DD-PBE0 on HSE06 geometries predicts that the (Au_Si + B_Si) complex in diamond cubic silicon in Fd-3m, #227 (charge 0, spin 1, about C1 symmetry, nucleus: Si with 4 Si at 2.35 to 2.39 Å, 3.6 Å from the atom with the most spin, mean of 2 alike) (remark: the ground state is unsure) has a net unpaired spin inside the atomic Voronoi polyhedron of 0.047 electrons.

DD-PBE0 on HSE06 geometries gives the (V_Ge + F_i) complex in zincblende SiGe (an ordered alloy, charge -1, spin 1, about Cs symmetry, nucleus: Si with 4 Ge at 2.40 to 2.42 Å, 2.42 Å from the atom with the most spin, mean of 2 alike, the higher in isotropic coupling's size of 2 such) a net unpaired spin inside the atomic Voronoi polyhedron of 0.054 electrons.